Calculated properties

DFT-r2SCAN gives the zinc gallium chromium sulfide Zn3Ga2Cr12S24 (space group I-4m2, No. 119) a mean Bader basin volume (Zn) of 13.3 Å³, a mean Bader basin volume (Ga) of 13.0 Å³, a mean Bader basin volume (Cr) of 9.6 Å³ and a mean Bader basin volume (S) of 23.6 Å³.
DFT-r2SCAN predicts that the yttrium niobium ruthenium silicide Y2NbRuSi2 (space group P-4m2, No. 115) has a mean Bader basin volume (Y) of 17.2 Å³, a mean Bader basin volume (Nb) of 14.8 Å³, a mean Bader basin volume (Ru) of 20.1 Å³ and a mean Bader basin volume (Si) of 24.4 Å³.
DFT-r2SCAN gives the mercury gold fluoride HgAu2F8 (space group P4/mcc, No. 124) a mean Bader basin volume (Hg) of 16.6 Å³, a mean Bader basin volume (Au) of 17.5 Å³ and a mean Bader basin volume (F) of 14.2 Å³.
DFT-r2SCAN gives KTlO (space group C2/m) a mean Bader basin volume (K) of 21.0 Å³, a mean Bader basin volume (Tl) of 34.0 Å³ and a mean Bader basin volume (O) of 15.4 Å³.
r2SCAN+rVV10 gives C6H6N4O8 (space group P-1) a mean Bader basin volume (C) of 5.6 Å³, a mean Bader basin volume (H) of 5.0 Å³, a mean Bader basin volume (O) of 14.0 Å³ and a mean Bader basin volume (N) of 7.4 Å³.
r2SCAN+U+rVV10 predicts that VBr2 (space group P-3m1) has a mean Bader basin volume (V) of 12.1 Å³ and a mean Bader basin volume (Br) of 32.3 Å³.
r2SCAN+U gives the iron vanadium oxide Fe2V2O7 (space group C2/m, No. 12) a mean Bader basin volume (Fe) of 10.1 Å³, a mean Bader basin volume (V) of 7.0 Å³ and a mean Bader basin volume (O) of 14.4 Å³.
DFT-r2SCAN gives the Mg-Pd compound Mg4Pd (space group I41/a, No. 88) a mean Bader basin volume (Mg) of 10.8 Å³ and a mean Bader basin volume (Pd) of 50.0 Å³.
r2SCAN+rVV10 predicts that C13H9NO2 (space group P21, No. 4) has a mean Bader basin volume (C) of 10.2 Å³, a mean Bader basin volume (H) of 6.6 Å³, a mean Bader basin volume (O) of 16.0 Å³ and a mean Bader basin volume (N) of 10.7 Å³.
DFT-r2SCAN gives SrAg2MgF6 (space group P21/c) a mean Bader basin volume (Ag) of 19.3 Å³, a mean Bader basin volume (Sr) of 16.3 Å³, a mean Bader basin volume (Mg) of 4.5 Å³ and a mean Bader basin volume (F) of 14.0 Å³.
DFT-r2SCAN predicts that PdNi3Ti2HfAs4 (space group Pm, No. 6) has a mean Bader basin volume (Hf) of 13.3 Å³, a mean Bader basin volume (Ti) of 10.3 Å³, a mean Bader basin volume (Ni) of 12.9 Å³, a mean Bader basin volume (Pd) of 16.8 Å³ and a mean Bader basin volume (As) of 20.0 Å³.
DFT-r2SCAN gives the La-Rh-Ag compound La2Rh2Ag (space group P4/mbm, No. 127) a mean Bader basin volume (La) of 21.2 Å³, a mean Bader basin volume (Rh) of 23.0 Å³ and a mean Bader basin volume (Ag) of 24.7 Å³.
DFT-r2SCAN predicts that YPd2Zn (space group P63/mmc) has a mean Bader basin volume (Y) of 15.2 Å³, a mean Bader basin volume (Pd) of 21.7 Å³ and a mean Bader basin volume (Zn) of 15.3 Å³.
DFT-r2SCAN predicts that the In-Sn compound In2Sn (space group I4/mmm, No. 139) has a mean Bader basin volume (In) of 26.1 Å³ and a mean Bader basin volume (Sn) of 28.1 Å³.
r2SCAN+rVV10 predicts that Ba3NCl3 (space group C2/m, No. 12) has a mean Bader basin volume (Ba) of 29.9 Å³, a mean Bader basin volume (N) of 21.5 Å³ and a mean Bader basin volume (Cl) of 36.9 Å³.
r2SCAN+rVV10 predicts that C16H28N2O10PtS4 (space group P-1, No. 2) has a mean Bader basin volume (N) of 10.3 Å³, a mean Bader basin volume (H) of 4.7 Å³, a mean Bader basin volume (Pt) of 22.9 Å³, a mean Bader basin volume (C) of 7.3 Å³, a mean Bader basin volume (O) of 17.5 Å³ and a mean Bader basin volume (S) of 26.6 Å³.
DFT-r2SCAN gives the cesium actinium fluoride CsAc2F7 (space group Cmmm, No. 65) a mean Bader basin volume (Cs) of 39.3 Å³, a mean Bader basin volume (Ac) of 22.1 Å³ and a mean Bader basin volume (F) of 18.7 Å³.
DFT-r2SCAN gives the calcium zinc indium germanide Ca2Zn4InGe3 (space group P-4m2, No. 115) a mean Bader basin volume (Ca) of 14.8 Å³, a mean Bader basin volume (Zn) of 17.4 Å³, a mean Bader basin volume (In) of 23.8 Å³ and a mean Bader basin volume (Ge) of 25.2 Å³.
DFT-r2SCAN predicts that the yttrium zinc sulfide Y2ZnS4 (space group Pnma, No. 62) has a mean Bader basin volume (Y) of 14.6 Å³, a mean Bader basin volume (Zn) of 13.4 Å³ and a mean Bader basin volume (S) of 31.4 Å³.
DFT-r2SCAN predicts that La2Bi4O9 (space group C2) has a mean Bader basin volume (La) of 18.1 Å³, a mean Bader basin volume (Bi) of 21.1 Å³ and a mean Bader basin volume (O) of 14.7 Å³.
r2SCAN+rVV10 predicts that TeSeF (space group P-1, No. 2) has a mean Bader basin volume (Te) of 24.1 Å³, a mean Bader basin volume (Se) of 28.1 Å³ and a mean Bader basin volume (F) of 14.4 Å³.
r2SCAN+rVV10 predicts that the indium hafnium telluride InHf2Te4 (space group P2/m, No. 10) has a mean Bader basin volume (In) of 28.0 Å³, a mean Bader basin volume (Hf) of 15.4 Å³ and a mean Bader basin volume (Te) of 40.3 Å³.
DFT-r2SCAN predicts that AuZr2S4 (space group Fd-3m) has a mean Bader basin volume (Au) of 24.6 Å³, a mean Bader basin volume (Zr) of 13.1 Å³ and a mean Bader basin volume (S) of 25.3 Å³.
r2SCAN+U+rVV10 predicts that Cs2AgNiCl6 (space group I4/mmm) has a mean Bader basin volume (Cs) of 33.7 Å³, a mean Bader basin volume (Ag) of 16.8 Å³, a mean Bader basin volume (Ni) of 10.2 Å³ and a mean Bader basin volume (Cl) of 26.9 Å³.
DFT-r2SCAN predicts that the cerium magnesium germanide Ce6Mg23Ge (space group Fm-3m, No. 225) has a mean Bader basin volume (Ce) of 28.5 Å³, a mean Bader basin volume (Mg) of 24.8 Å³ and a mean Bader basin volume (Ge) of 34.4 Å³.
DFT-r2SCAN predicts that the cerium palladium arsenide CePd2As2 (space group I4/mmm, No. 139) has a mean Bader basin volume (Ce) of 21.0 Å³, a mean Bader basin volume (Pd) of 18.1 Å³ and a mean Bader basin volume (As) of 19.4 Å³.
r2SCAN+rVV10 predicts that Rb6SeI2Cl2 (space group C2/m, No. 12) has a mean Bader basin volume (Rb) of 30.5 Å³, a mean Bader basin volume (Se) of 55.1 Å³, a mean Bader basin volume (I) of 63.4 Å³ and a mean Bader basin volume (Cl) of 41.0 Å³.
r2SCAN+rVV10 gives K3La2BiTe6 (space group C2/m) a mean Bader basin volume (K) of 22.7 Å³, a mean Bader basin volume (La) of 23.8 Å³, a mean Bader basin volume (Bi) of 26.8 Å³ and a mean Bader basin volume (Te) of 51.8 Å³.
DFT-r2SCAN gives the Y-Pt-Ga compound Y2Pt2Ga (space group C2/c, No. 15) a mean Bader basin volume (Y) of 15.5 Å³, a mean Bader basin volume (Pt) of 26.1 Å³ and a mean Bader basin volume (Ga) of 19.4 Å³.
DFT-r2SCAN gives Ag5Sb (space group P-62m) a mean Bader basin volume (Ag) of 17.9 Å³ and a mean Bader basin volume (Sb) of 22.5 Å³.
DFT-r2SCAN gives the yttrium rhodium platinum silicide YRhPtSi2 (space group I-4m2, No. 119) a mean Bader basin volume (Y) of 14.6 Å³, a mean Bader basin volume (Rh) of 18.3 Å³, a mean Bader basin volume (Pt) of 21.6 Å³ and a mean Bader basin volume (Si) of 13.9 Å³.
DFT-r2SCAN gives the lanthanum palladium carbide La3PdC (space group C2/m, No. 12) a mean Bader basin volume (La) of 27.6 Å³, a mean Bader basin volume (Pd) of 31.1 Å³ and a mean Bader basin volume (C) of 19.0 Å³.